Relaxed structures from a DFT study of a C dangling bond (backed by three Si) near the interface of SiO2 on the polar faces of 4H-SiC

They can include metastable forms and reference structures, such as a clean host or a free molecule. Learned potentials proposed many of the starting structures, and made any amorphous part.

A reaction's end (C91FH7O63Si120, charge +1, net moment 1 μB), relaxed in r2SCAN:
282
Lattice="11.0972 0 0 -0.4268 11.089 0 -0.8096 0.6209 25.9901" pbc="T T T"
C 4.049 4.639 0.496
C 4.934 1.628 0.644
C 3.154 7.63 0.613
C 7.946 1.054 0.742
C 1.88 2.383 0.74
C 0.946 5.297 0.705
C 6.138 6.874 0.689
C 8.27 9.033 0.691
C 2.322 10.556 0.728
C 10.841 0.119 0.755
C 9.997 3.051 0.776
C 7.015 3.894 0.781
C 9.168 6.073 0.795
C 0.177 8.294 0.795
C 5.277 9.834 0.847
Si 3.62 2.902 1.215
Si 2.737 5.856 1.152
Si 5.72 5.138 1.286
Si 7.835 7.334 1.341
Si 4.849 8.064 1.344
Si 1.889 8.825 1.332
Si 7.047 10.337 1.267
Si 1.454 0.661 1.354
Si 6.579 2.182 1.362
Si 0.59 3.576 1.369
Si 8.723 4.322 1.381
Si -0.239 6.595 1.424
Si 9.975 9.508 1.367
Si 3.995 11.077 1.405
Si 9.626 1.37 1.492
C 2.736 5.846 3.115
C 1.461 0.671 3.246
C 6.582 2.156 3.245
C 3.61 2.902 3.155
C 5.716 5.117 3.192
C 7.864 7.323 3.226
C 4.864 8.077 3.222
C 1.895 8.811 3.225
C 7.017 10.314 3.188
C 9.591 1.391 3.328
C 0.608 3.609 3.252
C 8.725 4.361 3.256
C -0.233 6.574 3.277
C 9.99 9.525 3.252
C 4.016 11.047 3.268
Si 5.295 3.394 3.843
Si 2.329 4.13 3.813
Si 4.433 6.342 3.824
Si 1.486 7.078 3.845
Si 6.58 8.574 3.836
Si 6.158 0.437 3.869
Si 3.166 1.192 3.865
Si 0.201 1.897 3.914
Si 8.288 2.639 3.89
Si 10.435 4.847 3.885
Si 7.426 5.599 3.851
Si 9.57 7.81 3.883
Si 3.59 9.312 3.872
Si 0.609 10.033 3.875
Si 8.716 10.755 3.896
C 5.304 3.385 5.745
C 2.335 4.129 5.73
C 7.434 5.599 5.744
C 4.444 6.346 5.728
C 1.485 7.077 5.743
C 6.582 8.568 5.736
C 6.163 0.42 5.759
C 3.173 1.179 5.766
C 0.194 1.9 5.791
C 8.29 2.636 5.771
C 10.436 4.853 5.766
C 9.577 7.81 5.767
C 3.599 9.307 5.764
C 0.615 10.034 5.772
C 8.716 10.757 5.778
Si 1.474 0.672 6.408
Si 9.573 1.399 6.389
Si 6.58 2.142 6.383
Si 3.605 2.898 6.392
Si 0.633 3.631 6.381
Si 8.722 4.365 6.374
Si 5.723 5.114 6.364
Si 2.754 5.846 6.384
Si -0.222 6.581 6.372
Si 7.859 7.33 6.365
Si 4.877 8.069 6.376
Si 1.9 8.8 6.393
Si 10.005 9.534 6.4
Si 7.009 10.28 6.401
Si 4.029 11.03 6.396
C 5.722 5.117 8.248
C -0.217 6.587 8.25
C 7.858 7.338 8.242
C 1.474 0.675 8.297
C 9.572 1.396 8.262
C 6.576 2.132 8.265
C 3.608 2.892 8.291
C 0.64 3.634 8.262
C 8.726 4.363 8.252
C 2.754 5.847 8.283
C 4.882 8.069 8.27
C 1.902 8.802 8.283
C 10.007 9.541 8.285
C 7.01 10.284 8.292
C 4.03 11.027 8.292
Si 6.989 3.862 8.847
Si 9.16 6.119 8.836
Si 7.871 0.922 8.926
Si 4.879 1.656 8.95
Si 1.907 2.405 8.935
Si 10.036 3.111 8.861
Si 4.03 4.613 8.928
Si 1.05 5.351 8.92
Si 6.162 6.836 8.899
Si 3.186 7.57 8.926
Si 0.195 8.305 8.911
Si 8.294 9.05 8.914
Si 5.306 9.788 8.932
Si 2.328 10.526 8.926
Si -0.667 11.27 8.919
C 10.05 3.099 10.723
C 6.982 3.853 10.697
C 9.16 6.125 10.684
C 7.877 0.928 10.835
C 1.906 2.415 10.839
C 4.036 4.615 10.833
C 1.05 5.349 10.829
C 6.164 6.835 10.794
C 3.191 7.574 10.831
C 0.192 8.301 10.801
C 8.294 9.05 10.807
C 5.308 9.789 10.834
C 2.325 10.529 10.812
C -0.67 11.28 10.809
C 4.878 1.656 10.877
Si 8.726 4.364 11.119
Si 1.47 0.682 11.427
Si 5.768 5.1 11.407
Si -0.261 6.568 11.416
Si 7.878 7.307 11.407
Si 1.893 8.806 11.438
Si 10.011 9.55 11.416
Si 9.584 1.432 11.474
Si 6.603 2.17 11.47
Si 3.598 2.908 11.518
Si 0.601 3.63 11.476
Si 2.762 5.852 11.473
Si 4.899 8.067 11.482
Si 7.018 10.286 11.458
Si 4.019 11.004 11.496
C 8.744 4.338 12.842
C 1.481 0.68 13.28
C 5.819 5.083 13.283
C -0.284 6.538 13.316
C 7.903 7.273 13.301
C 1.88 8.8 13.31
C 10.019 9.562 13.282
C 7.024 10.282 13.342
C 9.588 1.456 13.448
C 6.622 2.179 13.399
C 0.568 3.631 13.424
C 2.786 5.864 13.376
C 4.922 8.059 13.421
C 4.022 10.983 13.412
C 3.585 2.924 13.477
Si 7.637 5.443 13.821
Si 8.356 2.884 13.908
Si 10.196 4.799 13.875
Si 4.557 6.304 13.946
Si 1.421 7.078 13.922
Si 9.597 7.821 13.873
Si 0.619 10.051 13.911
Si 6.17 0.429 13.985
Si 3.167 1.15 13.984
Si 0.233 1.879 14.014
Si 5.35 3.417 13.985
Si 6.664 8.532 13.989
Si 8.73 10.782 13.954
Si 2.249 4.201 14.065
Si 3.558 9.22 14.056
C 8.718 4.416 15.169
H 1.258 7.152 15.368
O 9.54 7.954 15.501
O 6.056 0.422 15.596
O 2.969 1.024 15.613
O 5.519 3.63 15.612
O 4.804 6.168 15.571
O 6.994 8.57 15.617
O 0.673 10.22 15.554
O 8.736 10.527 15.582
O 0.454 1.671 15.667
O 1.998 4.487 15.676
O 3.332 8.944 15.669
Si 8.491 9.017 16.161
Si 1.544 0.547 16.253
H 8.695 4.46 16.254
Si 5.197 4.919 16.546
H 10.444 1.809 17.058
Si 2.408 5.137 17.117
O 2.455 6.753 17.106
Si 3.096 8.248 17.137
Si 6.245 0.743 17.159
O 7.474 1.783 17.286
O 3.888 4.572 17.425
O 6.29 5.287 17.668
O 8.768 8.972 17.724
O 4.912 1.45 17.762
O 4.563 8.183 17.797
O 10.052 1.556 17.906
O 6.109 10.402 17.877
O 1.24 11.503 17.85
O 2.109 9.109 18.086
Si 8.639 2.161 18.347
O 1.506 4.576 18.334
O 8.74 3.784 18.488
O 8.971 6.487 18.688
Si 5.599 9.067 18.655
Si 8.41 7.988 18.955
Si 1.499 10.325 18.969
O 6.798 8.063 19.062
Si 4.582 2.211 19.16
O 3.019 2.598 19.273
Si 5.912 5.037 19.27
O 5.518 3.48 19.418
Si 8.732 5.077 19.468
O 8.214 1.438 19.729
Si 1.904 3.691 19.651
H 4.862 5.929 19.749
O 0.087 10.007 19.675
O 4.872 9.556 19.997
O 7.265 5.227 20.139
O 0.556 2.973 20.19
O 2.525 10.668 20.194
O 4.986 1.163 20.313
O 9.072 8.575 20.293
O 9.843 4.863 20.614
Si 4.079 10.764 20.697
Si -0.986 9.683 20.84
O 2.451 4.646 20.871
Si 8.7 1.169 21.239
Si -0.491 3.593 21.274
O 9.273 10.981 21.319
O 9.543 2.476 21.707
O 1.042 6.682 21.739
O 7.361 0.967 22.131
O -0.223 9.011 22.108
Si 1.66 5.239 22.161
O 4.552 10.668 22.249
O 0.423 4.205 22.489
Si 0.172 7.596 22.754
Si 5.674 11.56 23.034
O 9.924 6.763 23.169
O 2.546 5.497 23.49
O 5.295 1.638 23.775
O 8.765 4.47 24.105
O 1.088 7.765 24.089
O 3.872 8.137 24.243
O 2.145 10.008 24.186
O 2.707 1.516 24.326
O 9.651 2.015 24.297
O 4.107 3.692 24.255
O 5.088 5.989 24.318
O 6.632 8.281 24.275
O 6.331 10.753 24.251
O -0.005 11.392 24.313
O 8.803 10.295 24.364
Si 9.548 5.875 24.452
Si 3.683 5.174 24.594
Si 4.129 2.177 24.729
Si 2.373 8.515 24.729
Si 5.282 7.528 24.8
Si 7.35 9.673 24.815
Si 1.5 11.303 24.852
Si 9.617 11.637 24.873
Si 8.739 3.13 25.041
O -0.147 5.639 25.285
O 8.534 6.794 25.345
O 7.376 2.185 25.354
F 4.228 10.555 25.418
H 0.991 3.015 25.634
H 6.231 4.493 25.677
H -0.654 8.871 25.69

A reaction's end (C91FH7O63Si120, charge +1, net moment 1 μB), relaxed in r2SCAN:
282
Lattice="11.0972 0 0 -0.4268 11.089 0 -0.8096 0.6209 25.9901" pbc="T T T"
C 2.645 7.473 0.379
C 4.064 4.66 0.497
C 4.941 1.645 0.624
C 8.01 1.101 0.743
C 1.903 2.385 0.743
C 0.921 5.283 0.698
C 6.231 6.874 0.715
F 3.963 8.231 0.685
C 8.275 9.054 0.706
C 2.335 10.523 0.728
C 10.861 0.126 0.761
C 10.025 3.067 0.775
C 7.031 3.904 0.771
C 9.19 6.055 0.793
C 0.061 8.294 0.792
C 5.476 9.953 1.017
Si 3.642 2.903 1.227
Si 2.693 5.762 1.169
Si 6.606 2.188 1.346
Si 5.746 5.142 1.304
Si 1.728 8.837 1.317
Si 7.165 10.429 1.304
Si 1.482 0.661 1.363
Si 0.603 3.568 1.374
Si 8.741 4.319 1.385
Si -0.244 6.575 1.434
Si 7.933 7.327 1.36
Si 9.951 9.534 1.391
Si 4.053 11.061 1.352
Si 9.672 1.402 1.506
Si 5.362 8.229 1.547
C 2.773 5.858 3.108
C 1.496 0.675 3.246
C 6.614 2.159 3.232
C 3.642 2.908 3.155
C 5.752 5.12 3.196
C 7.913 7.333 3.244
C 1.927 8.796 3.194
C 7.093 10.338 3.239
C 4.056 11.048 3.241
C 9.633 1.408 3.337
C 0.644 3.621 3.251
C 8.754 4.366 3.257
C -0.205 6.576 3.282
C 4.951 8.082 3.295
C 10.023 9.537 3.268
Si 5.332 3.392 3.848
Si 2.363 4.13 3.824
Si 4.479 6.335 3.837
Si 1.512 7.074 3.848
Si 6.198 0.443 3.876
Si 3.204 1.191 3.861
Si 0.241 1.908 3.925
Si 8.319 2.644 3.897
Si 10.464 4.848 3.895
Si 7.465 5.603 3.865
Si 9.616 7.817 3.905
Si 6.675 8.6 3.919
Si 3.628 9.324 3.859
Si 0.645 10.037 3.881
Si 8.776 10.779 3.936
C 5.335 3.39 5.744
C 2.366 4.136 5.73
C 4.474 6.35 5.731
C 1.515 7.081 5.741
C 6.192 0.426 5.762
C 3.207 1.183 5.759
C 0.228 1.908 5.795
C 8.318 2.641 5.774
C 10.464 4.857 5.769
C 7.465 5.607 5.751
C 9.612 7.817 5.779
C 6.628 8.58 5.781
C 3.627 9.311 5.751
C 0.649 10.037 5.771
C 8.757 10.771 5.803
Si 1.506 0.678 6.413
Si 9.606 1.413 6.405
Si 6.607 2.148 6.391
Si 3.635 2.903 6.395
Si 0.663 3.639 6.391
Si 8.749 4.37 6.385
Si 5.752 5.118 6.373
Si 2.783 5.852 6.392
Si -0.192 6.585 6.383
Si 7.897 7.332 6.392
Si 4.905 8.076 6.385
Si 1.93 8.805 6.397
Si 10.04 9.542 6.417
Si 7.045 10.299 6.426
Si 4.058 11.036 6.399
C 1.499 0.68 8.296
C 9.598 1.406 8.27
C 6.601 2.138 8.269
C 3.633 2.896 8.29
C 0.665 3.639 8.264
C 8.751 4.368 8.257
C 5.746 5.122 8.251
C 2.778 5.852 8.284
C -0.191 6.59 8.254
C 7.885 7.341 8.256
C 4.905 8.074 8.273
C 1.927 8.806 8.282
C 10.034 9.545 8.293
C 7.036 10.295 8.305
C 4.053 11.03 8.291
Si 9.184 6.122 8.847
Si 7.894 0.933 8.936
Si 1.929 2.411 8.937
Si 10.059 3.119 8.868
Si 7.011 3.869 8.854
Si 4.052 4.619 8.931
Si 1.073 5.356 8.926
Si 6.183 6.841 8.905
Si 3.207 7.575 8.93
Si 0.218 8.31 8.917
Si 8.318 9.057 8.923
Si 5.327 9.795 8.937
Si 2.35 10.532 8.927
Si -0.644 11.278 8.924
Si 4.901 1.662 8.952
C 10.066 3.106 10.725
C 6.999 3.859 10.702
C 9.179 6.128 10.691
C 7.894 0.934 10.84
C 1.923 2.419 10.839
C 4.053 4.619 10.835
C 1.067 5.352 10.831
C 6.18 6.839 10.798
C 3.207 7.577 10.832
C 0.209 8.304 10.802
C 8.312 9.055 10.811
C 5.324 9.793 10.836
C 2.341 10.533 10.812
C -0.653 11.285 10.811
C 4.895 1.659 10.877
Si 8.747 4.364 11.125
Si 1.487 0.685 11.426
Si 5.785 5.102 11.411
Si -0.242 6.57 11.417
Si 7.897 7.308 11.408
Si 1.91 8.809 11.435
Si 10.029 9.553 11.415
Si 9.602 1.437 11.473
Si 6.62 2.174 11.472
Si 3.615 2.91 11.515
Si 0.618 3.631 11.474
Si 2.779 5.853 11.473
Si 4.914 8.069 11.481
Si 7.034 10.29 11.457
Si 4.035 11.006 11.494
C 8.748 4.346 12.847
C 1.487 0.687 13.28
C 5.825 5.089 13.291
C -0.275 6.542 13.316
C 7.911 7.279 13.3
C 1.887 8.805 13.306
C 10.027 9.568 13.282
C 7.03 10.288 13.341
C 9.595 1.461 13.447
C 6.629 2.183 13.405
C 0.575 3.634 13.423
C 2.793 5.867 13.377
C 4.926 8.061 13.421
C 4.027 10.987 13.412
C 3.593 2.929 13.473
Si 7.647 5.447 13.822
Si 8.365 2.887 13.907
Si 10.206 4.801 13.874
Si 4.562 6.306 13.947
Si 1.43 7.082 13.915
Si 9.606 7.824 13.866
Si 0.628 10.055 13.904
Si 8.738 10.787 13.947
Si 6.176 0.431 13.982
Si 3.174 1.156 13.976
Si 0.235 1.883 14.012
Si 5.356 3.419 13.983
Si 6.668 8.534 13.976
Si 3.563 9.222 14.05
Si 2.255 4.201 14.059
C 8.73 4.416 15.172
H 1.265 7.158 15.36
O 9.542 7.957 15.496
O 0.682 10.226 15.55
O 6.048 0.416 15.596
O 2.969 1.042 15.607
O 5.508 3.627 15.616
O 4.79 6.167 15.578
O 6.985 8.571 15.608
O 8.737 10.53 15.579
O 0.434 1.671 15.673
O 1.993 4.478 15.675
O 3.322 8.937 15.664
Si 8.483 9.017 16.139
Si 1.542 0.561 16.235
H 8.711 4.457 16.258
Si 5.177 4.913 16.545
H 10.389 1.719 17.142
Si 2.386 5.125 17.117
O 2.418 6.741 17.112
Si 3.047 8.241 17.121
Si 6.207 0.733 17.158
O 7.434 1.773 17.311
O 3.869 4.568 17.432
O 6.265 5.272 17.68
O 8.728 8.956 17.707
O 1.662 0.437 17.836
O 4.874 1.442 17.761
O 4.495 8.181 17.817
O 6.058 10.395 17.889
O 9.987 1.497 17.994
O 2.045 9.102 18.057
O 1.485 4.562 18.34
Si 8.578 2.147 18.389
O 8.713 3.768 18.507
O 8.932 6.47 18.7
Si 5.547 9.056 18.654
Si 8.343 7.967 18.917
Si 1.456 10.329 18.933
O 6.734 8.025 19.024
Si 4.542 2.199 19.158
O 2.975 2.571 19.28
Si 5.868 5.025 19.273
O 5.469 3.47 19.434
Si 8.688 5.063 19.482
O 0.017 10.039 19.6
Si 1.867 3.671 19.654
O 8.093 1.478 19.786
H 4.821 5.921 19.754
O 4.851 9.542 20.02
O 0.51 2.97 20.205
O 7.22 5.21 20.15
O 8.967 8.606 20.247
O 2.479 10.636 20.18
O 4.942 1.147 20.313
O 9.791 4.85 20.64
Si 10.022 9.715 20.739
Si 4.031 10.749 20.69
O 2.435 4.604 20.888
Si 8.623 1.173 21.274
Si -0.538 3.581 21.294
O 9.216 11.003 21.278
O 0.943 6.615 21.619
O 9.485 2.472 21.741
O -0.317 8.996 21.975
Si 1.619 5.226 22.144
O 7.329 0.899 22.232
O 4.475 10.669 22.258
O 0.394 4.19 22.506
Si 0.038 7.561 22.564
O 9.839 6.739 23.107
Si 5.581 11.542 23.08
O 2.506 5.583 23.468
O 5.227 1.666 23.779
O 0.985 7.843 23.837
O 8.777 4.465 24.098
O 3.994 3.719 24.209
O 2.64 1.528 24.347
O 9.789 2.061 24.323
O 5.077 6 24.337
O 3.794 8.079 24.348
O 6.592 8.316 24.269
O 2.291 10.043 24.251
O 8.64 10.432 24.326
O -0.03 11.222 24.333
Si 9.53 5.885 24.434
O 6.067 10.718 24.387
Si 3.642 5.214 24.577
Si 2.237 8.471 24.555
Si 4.063 2.219 24.722
Si 5.27 7.539 24.825
Si 7.25 9.731 24.843
Si 1.484 11.282 24.866
Si 9.612 11.645 24.88
Si 8.806 3.136 25.041
O 7.465 2.154 25.336
O -0.147 5.695 25.257
O 8.507 6.785 25.334
H 1.013 3.018 25.637
H 6.252 4.513 25.667
H -0.767 8.879 25.687

A reaction's end (C91FH7O63Si120, charge +1, net moment 1 μB), relaxed in HSE06:
282
Lattice="11.0972 0 0 -0.4268 11.089 0 -0.8096 0.6209 25.9901" pbc="T T T"
C 4.046 4.637 0.509
C 3.15 7.628 0.629
C 4.936 1.626 0.662
C 0.945 5.296 0.719
C 6.134 6.873 0.708
C 8.264 9.038 0.707
C 10.841 0.12 0.78
C 7.949 1.058 0.758
C 1.881 2.382 0.761
C 9.997 3.051 0.802
C 7.015 3.894 0.799
C 9.168 6.074 0.804
C 0.175 8.295 0.816
C 2.322 10.556 0.751
C 5.278 9.835 0.856
Si 3.622 2.9 1.23
Si 2.734 5.852 1.167
Si 5.718 5.136 1.299
Si 1.887 8.824 1.349
Si 7.046 10.341 1.289
Si 1.454 0.661 1.376
Si 6.58 2.182 1.381
Si 0.592 3.576 1.389
Si 8.722 4.324 1.398
Si -0.241 6.592 1.44
Si 7.834 7.332 1.351
Si 4.846 8.065 1.358
Si 9.972 9.507 1.383
Si 3.996 11.077 1.422
Si 9.626 1.37 1.514
C 2.736 5.845 3.126
C 3.61 2.9 3.167
C 5.714 5.117 3.203
C 7.863 7.323 3.236
C 4.862 8.077 3.235
C 1.895 8.81 3.24
C 7.017 10.314 3.203
C 1.461 0.67 3.263
C 9.59 1.39 3.348
C 6.582 2.156 3.26
C 0.609 3.608 3.269
C 8.724 4.362 3.271
C -0.233 6.573 3.293
C 9.988 9.525 3.267
C 4.016 11.046 3.283
Si 2.329 4.129 3.823
Si 4.432 6.342 3.832
Si 6.579 8.574 3.844
Si 6.158 0.436 3.88
Si 3.166 1.191 3.876
Si 0.201 1.897 3.926
Si 8.287 2.639 3.9
Si 5.294 3.394 3.853
Si 10.434 4.846 3.895
Si 7.424 5.599 3.858
Si 1.486 7.077 3.854
Si 9.569 7.808 3.891
Si 3.589 9.312 3.882
Si 0.608 10.031 3.885
Si 8.714 10.753 3.908
C 2.336 4.128 5.736
C 7.433 5.598 5.75
C 4.444 6.345 5.733
C 1.486 7.076 5.749
C 6.581 8.567 5.741
C 6.162 0.418 5.767
C 3.173 1.178 5.773
C 0.194 1.898 5.8
C 8.289 2.635 5.779
C 5.303 3.383 5.751
C 10.436 4.851 5.773
C 9.577 7.809 5.773
C 3.598 9.306 5.771
C 0.614 10.032 5.779
C 8.715 10.755 5.786
Si 1.474 0.67 6.412
Si 9.573 1.397 6.391
Si 6.578 2.139 6.385
Si 3.605 2.896 6.396
Si 0.634 3.63 6.384
Si 8.721 4.363 6.376
Si 5.722 5.112 6.365
Si 2.755 5.845 6.387
Si -0.222 6.579 6.373
Si 7.858 7.328 6.366
Si 4.877 8.067 6.377
Si 1.9 8.799 6.396
Si 10.005 9.532 6.404
Si 7.008 10.278 6.405
Si 4.029 11.029 6.4
C 5.72 5.116 8.246
C -0.216 6.585 8.248
C 7.856 7.337 8.24
C 1.473 0.673 8.298
C 9.571 1.393 8.262
C 6.575 2.129 8.265
C 3.608 2.89 8.291
C 0.641 3.632 8.261
C 8.726 4.361 8.253
C 2.754 5.845 8.282
C 4.881 8.067 8.269
C 1.902 8.8 8.284
C 10.006 9.538 8.286
C 7.009 10.282 8.293
C 4.029 11.025 8.293
Si 6.988 3.859 8.841
Si 9.161 6.118 8.829
Si 7.871 0.919 8.924
Si 4.879 1.653 8.949
Si 1.907 2.403 8.933
Si 10.038 3.107 8.855
Si 4.03 4.61 8.925
Si 1.05 5.348 8.917
Si 6.161 6.834 8.895
Si 3.186 7.568 8.923
Si 0.196 8.302 8.908
Si 8.294 9.047 8.91
Si 5.305 9.785 8.93
Si 2.329 10.524 8.923
Si -0.667 11.268 8.916
C 10.053 3.094 10.714
C 6.979 3.85 10.687
C 9.161 6.125 10.673
C 7.876 0.926 10.829
C 1.906 2.413 10.833
C 4.036 4.612 10.826
C 1.05 5.345 10.822
C 6.163 6.834 10.786
C 3.191 7.571 10.824
C 0.192 8.297 10.793
C 8.293 9.047 10.799
C 5.307 9.787 10.828
C 2.325 10.526 10.806
C -0.671 11.277 10.802
C 4.877 1.653 10.872
Si 8.725 4.361 11.096
Si 1.468 0.68 11.416
Si 5.767 5.098 11.395
Si -0.262 6.565 11.405
Si 7.878 7.304 11.395
Si 1.893 8.803 11.428
Si 10.009 9.546 11.403
Si 7.016 10.284 11.448
Si 9.583 1.43 11.467
Si 6.602 2.169 11.461
Si 3.597 2.906 11.512
Si 0.6 3.627 11.468
Si 2.761 5.849 11.463
Si 4.898 8.065 11.474
Si 4.018 11.002 11.49
C 8.744 4.334 12.816
C 1.478 0.678 13.266
C 5.821 5.081 13.267
C -0.284 6.531 13.3
C 7.903 7.267 13.283
C 1.879 8.796 13.297
C 10.018 9.558 13.266
C 7.022 10.28 13.329
C 9.585 1.452 13.433
C 6.622 2.178 13.385
C 0.566 3.627 13.411
C 2.787 5.86 13.36
C 4.922 8.056 13.406
C 4.02 10.98 13.405
C 3.583 2.923 13.465
Si 7.639 5.436 13.797
Si 8.356 2.883 13.883
Si 10.194 4.794 13.851
Si 4.559 6.3 13.928
Si 1.422 7.073 13.904
Si 9.596 7.815 13.852
Si 0.618 10.048 13.892
Si 8.73 10.774 13.937
Si 6.17 0.429 13.974
Si 3.162 1.147 13.971
Si 0.23 1.873 13.999
Si 5.35 3.417 13.968
Si 6.666 8.527 13.968
Si 3.556 9.216 14.044
Si 2.247 4.2 14.05
C 8.719 4.41 15.134
H 1.259 7.142 15.35
O 4.807 6.164 15.549
O 9.542 7.944 15.477
O 0.669 10.216 15.531
O 6.065 0.434 15.583
O 2.957 1.02 15.596
O 0.445 1.662 15.65
O 5.521 3.635 15.591
O 6.999 8.561 15.591
O 8.739 10.511 15.561
O 1.99 4.491 15.657
O 3.329 8.939 15.654
Si 8.493 9.003 16.135
Si 1.535 0.54 16.233
H 8.7 4.452 16.218
Si 5.193 4.918 16.525
H 10.436 1.819 17.039
Si 6.241 0.747 17.148
Si 2.404 5.141 17.096
O 2.452 6.754 17.08
Si 3.087 8.249 17.122
O 7.477 1.771 17.291
O 3.882 4.574 17.396
O 4.913 1.465 17.743
O 6.278 5.282 17.653
O 8.762 8.95 17.697
O 4.546 8.195 17.795
O 1.23 11.485 17.828
O 10.055 1.579 17.891
O 6.086 10.405 17.864
O 2.09 9.097 18.069
Si 8.641 2.165 18.343
O 1.512 4.59 18.321
O 8.726 3.788 18.475
Si 5.59 9.073 18.647
O 8.961 6.482 18.695
Si 8.401 7.984 18.94
O 6.791 8.071 19.045
Si 1.491 10.315 18.953
Si 4.57 2.217 19.141
O 3.009 2.606 19.253
Si 5.896 5.037 19.253
O 5.497 3.486 19.41
Si 8.716 5.071 19.466
Si 1.903 3.704 19.637
O 8.238 1.447 19.729
H 4.849 5.936 19.729
O 0.088 10.005 19.677
O 4.877 9.56 19.995
O 7.246 5.223 20.125
O 0.554 2.991 20.171
O 2.527 10.657 20.168
O 4.969 1.164 20.286
O 9.065 8.581 20.269
O 9.815 4.841 20.617
Si 4.074 10.768 20.68
Si -0.99 9.672 20.833
O 2.453 4.651 20.859
Si 8.709 1.164 21.239
Si -0.488 3.587 21.268
O 9.265 10.964 21.317
O 9.572 2.453 21.714
O 1.047 6.673 21.752
O 7.359 0.978 22.119
O -0.238 8.985 22.097
Si 1.668 5.229 22.158
O 4.549 10.69 22.23
O 0.432 4.197 22.474
Si 0.175 7.585 22.762
Si 5.675 11.565 23.022
O 9.936 6.749 23.195
O 2.553 5.472 23.491
O 5.297 1.629 23.789
O 8.77 4.466 24.139
O 1.096 7.773 24.088
O 2.148 10.013 24.218
O 6.337 10.738 24.221
O 9.65 2.013 24.325
O 4.123 3.688 24.278
O 5.082 5.991 24.337
O 3.871 8.138 24.266
O 6.631 8.277 24.307
O -0.004 11.396 24.342
O 2.711 1.517 24.351
O 8.803 10.3 24.398
Si 9.553 5.869 24.48
Si 3.683 5.167 24.605
Si 4.136 2.172 24.746
Si 2.373 8.517 24.747
Si 5.278 7.528 24.822
Si 7.346 9.676 24.829
Si 1.501 11.307 24.878
Si 9.618 11.639 24.901
Si 8.741 3.125 25.07
O -0.146 5.64 25.316
O 7.382 2.18 25.389
O 8.54 6.786 25.369
F 4.251 10.556 25.446
H 0.99 3.01 25.656
H 6.23 4.493 25.696
H -0.657 8.872 25.711
